Computed values

r2SCAN predicts that Ag2AuSn2 (P-1) has a reflectance at a wavelength of 450 nm of 67 %, a reflectance at a wavelength of 550 nm of 67 %, a reflectance at a wavelength of 633 nm of 71 % and a reflectance at a wavelength of 650 nm of 72 %.